DFT results

At the r2SCAN+SOC level, Cu2MgO4 (I41/amd, no. 141) shows a valence spin splitting of 0.00 meV, a valence spin splitting coefficient α of 0.00 eV Å, a conduction spin splitting of 0.00 meV and a conduction spin splitting coefficient α of 0.00 eV Å. According to r2SCAN+SOC, RbBa2AcF8 (I-4m2) has a valence spin splitting of 16 meV and a conduction spin splitting of 0.00 meV.